Within RPBE, MnZn (Pm-3m, no. 221) (remark: not the ground state) is found to have a density of states within about 0.2 eV of the Fermi level of 0.677 states/eV per atom, a mean Fermi velocity of 3.546 10⁵ m/s, a spin polarisation near the Fermi level of -19.03 %, an elastic constant C11 of 46.85 GPa, an elastic constant C12 of 58.87 GPa and an elastic constant C44 of 96.84 GPa.

InGaAsBi (P3m1, no. 156) was studied in PBEsol+D3(BJ) (remark: doubtful), where its density of states within about 0.2 eV of the Fermi level equals 0.224 states/eV per atom.

NbTi3Si2Ge2 (Pmmm, no. 47) (external pressure of 2.5 GPa) was studied in rSCAN, where its density of states within about 0.2 eV of the Fermi level equals 0.538 states/eV per atom.

bcc Ta (external pressure of 2 GPa) was studied in revPBE, where its density of states within about 0.2 eV of the Fermi level equals 1.350 states/eV per atom, its mean Fermi velocity equals 5.843 10⁵ m/s, its shear modulus (Hill average) equals 70.13 GPa, its Young's modulus (Hill average) equals 188.2 GPa, its elastic constant C11 equals 272.8 GPa and its elastic constant C12 equals 160.7 GPa. When Ta (bcc (A2), Im-3m) at ambient pressure is measured, the shear modulus is 69 GPa. When Ta (bcc, Im-3m) at ambient pressure is measured, the Young's modulus is 190 GPa (293 K), the C11 is 261 GPa (single crystal, 300 K, adiabatic) and the C12 is 154.5 GPa (298 K).

Within DFT (PBE), CuAl2-type Zr2Ni (under biaxial strain of +2% in the (001) plane) is found to have a density of states within about 0.2 eV of the Fermi level of 1.165 states/eV per atom, an energy relative to the unstrained cell of 8.384 meV/atom and a mean in-plane stress, positive in tension of 3.375 GPa.

HgZn2Sn (F-43m, no. 216) was studied in PW91 (remark: doubtful: the k-mesh, or the interpolation on it, may be too coarse), where its density of states within about 0.2 eV of the Fermi level equals 0.393 states/eV per atom.

Within LDA+SOC, Ni3Zn3Ge2 (Pmm2) (+1.12% shear strain between [001] and [010]) is found to have a density of states within about 0.2 eV of the Fermi level of 0.370 states/eV per atom, an energy relative to the unstrained cell of 0.246 meV/atom and a shear stress of 0.577 GPa.

Within WC, MnFe2Pd3 (P4/mmm, no. 123) ([001]–[100] shear strain: +3%) is found to have a density of states within about 0.2 eV of the Fermi level of 0.729 states/eV per atom, a spin polarisation near the Fermi level of -60.34 % and a largest spin moment on one atom of 3.815 μB.